Simulation summary

r²SCAN predicts that PbYb [P4/mmm, tetragonal] has a (1/ρ)(dρ/dT) at 300 K of 0.34 % per K, a volume resistivity at 77 K of 3.5 uOhm cm, a 8 nm wire resistivity at 300 K along the best of three axes of 19 uOhm cm, a current-weighted electron mean free path at 300 K of 9.7 nm, a Drude lifetime τD at T = 300 K of 13 fs and an electronic thermal conductivity from the Wiedemann–Franz law at 300 K of 49 W/(m·K).